Crystal	Symmetry	System	expt.	Theory	Remark	Result
TiSn₂S₆	P3̄m1	-2.4% equibiaxial strain in (0001)	-	DFT (LDA)	doubtful: the gap is so narrow that the bands may be inverted	directionally averaged hole effective mass (harmonic mean) 0.200 m0
α-AlF₃	-	fixed GaF₃ cell	-	DFT-PBEsol	doubtful: two programs disagree under PBEsol	directionally averaged hole effective mass (harmonic mean) 3.367 m0
W2MoO9	Cmmm	+2% biaxial strain in the (001) plane	-	rSCAN	doubtful	directionally averaged hole effective mass (harmonic mean) 1.926 m0
2H delafossite CuGaO₂	-	-	-	RPBE	doubtful	directionally averaged hole effective mass (harmonic mean) 3.275 m0
KBaTiBiO6	F-43m	at 12 GPa	-	PBEsol+D3(BJ)-ATM	doubtful	directionally averaged hole effective mass (harmonic mean) 1.145 m0
ZnAlPS	R3m	-	-	DFT-PBEsol	-	directionally averaged hole effective mass (harmonic mean) 0.356 m0; isotropic shear modulus μ (Hill approximation) 40.27 GPa; polycrystalline Young's modulus (Hill) 103.7 GPa; C11 142.9 GPa; C12 53.82 GPa
GaAl₂PAs₂	Imm2	fixed InAl₂PAs₂ cell	-	DFT (LDA)	-	directionally averaged hole effective mass (harmonic mean) 0.193 m0
K₂SeBr₆	Fm3̄m	-	-	PBE+D3	doubtful	directionally averaged hole effective mass (harmonic mean) 1.060 m0
B₆N₅P	Cm	+1% equibiaxial strain in (010)	-	r2SCAN+D3(BJ)-ATM	-	directionally averaged hole effective mass (harmonic mean) 0.316 m0; ΔE vs. the undeformed cell 3.537 meV atom⁻¹; average in-plane stress (σ_xx + σ_yy)/2 (tensile > 0) 8.189 GPa
Cu₃In₂AlO₆	C2/m	-	-	DFT-PBE	doubtful	directionally averaged hole effective mass (harmonic mean) 3.047 m0
HfZrTi2O8	Amm2	-	-	DFT-PBEsol	doubtful	directionally averaged hole effective mass (harmonic mean) 1.147 m0
3C-SiC	F4̄3m	-	hole mass = 0.45 m_e (3C)	DFT-PBE	-	directionally averaged hole effective mass (harmonic mean) 0.492 m0
TaSbO₅	I4mm	-	-	DFT-PBE	doubtful	directionally averaged hole effective mass (harmonic mean) 1.491 m0
LiGeTaO₅	C2/c	+1.2% uniaxial deformation along [010]	-	DFT-PBE	doubtful	directionally averaged hole effective mass (harmonic mean) 3.443 m0
α-Sb₂O₃	-	-	-	DFT (LDA)	-	directionally averaged hole effective mass (harmonic mean) 1.978 m0
Sc₆InAlN₈	Pmmm	-1.5% uniaxial deformation along [100]	-	DFT-PBE	-	directionally averaged hole effective mass (harmonic mean) 0.327 m0; ΔE vs. the undeformed cell 3.062 meV atom⁻¹; σ (uniaxial, tension positive) -5.656 GPa
ordered Rb₀.₅Li₀.₅S	P3m1	-	-	PBE+D3	-	directionally averaged hole effective mass (harmonic mean) 1.434 m0
CdPbSi₂O₇	C2	-	-	revPBE	-	directionally averaged hole effective mass (harmonic mean) 1.899 m0
TaVO₅	Cm	+4.5% uniaxial deformation along [100], cell otherwise fixed	-	DFT-PBE	-	directionally averaged hole effective mass (harmonic mean) 2.684 m0
ZrPtS₂Se₂	P2/m	-	-	DFT (LDA)	doubtful: the gap is so narrow that the bands may be inverted	directionally averaged hole effective mass (harmonic mean) 0.460 m0
CuPt-ordered InGaP2	R3m	+1.5% biaxial strain in the (0001) plane	-	mBJ	-	directionally averaged hole effective mass (harmonic mean) 0.256 m0
Au2GeS3	Fdd2	-	-	DFT (LDA)	-	directionally averaged hole effective mass (harmonic mean) 0.850 m0
sarcopside-type Ni₃P₂O₈	-	P = 9 GPa	-	DFT-r2SCAN	doubtful	directionally averaged hole effective mass (harmonic mean) 1.851 m0
hexagonal BN	-	-1.2% equibiaxial strain in (0001)	-	non-SCC DFTB+LJ (tight binding)	doubtful	directionally averaged hole effective mass (harmonic mean) 0.905 m0
α-Si3N4	P31c	-2.25% biaxial strain in the (0001) plane, other dimensions held	-	GFN1-xTB (tight binding)	doubtful	directionally averaged hole effective mass (harmonic mean) 2.550 m0
t-ZrO₂	-	+1% uniaxial deformation along [001]	-	DFT-PBE	doubtful	directionally averaged hole effective mass (harmonic mean) 1.307 m0
TaNbO₅	P2/m	-	-	DFT-PBEsol	doubtful	directionally averaged hole effective mass (harmonic mean) 5.027 m0
tetragonal PbTiO₃	-	-0.8% equibiaxial strain in (110)	-	mBJ	-	directionally averaged hole effective mass (harmonic mean) 0.569 m0
HfSn₃O₈	R3̄m	-	-	DFT-PBE	doubtful	directionally averaged hole effective mass (harmonic mean) 3.054 m0
Cs₂Ni₃P₂I₂	Fmm2	P = 2 GPa	-	DFT-PBEsol	-	directionally averaged hole effective mass (harmonic mean) 3.334 m0
wurtzite AlN	-	-1% uniaxial deformation along [0001]	-	PBE+D2	-	directionally averaged hole effective mass (harmonic mean) 0.665 m0; ΔE vs. the undeformed cell 1.142 meV atom⁻¹; σ (uniaxial, tension positive) -3.378 GPa
PbSe	-	2D sheet, uniaxially strained in-plane by +1%, normal to a shortest lattice vector	-	rVV10	-	directionally averaged hole effective mass (harmonic mean) 0.136 m0; ΔE vs. the undeformed cell 0.459 meV atom⁻¹; uniaxial membrane stress (negative in compression) 0.334 N/m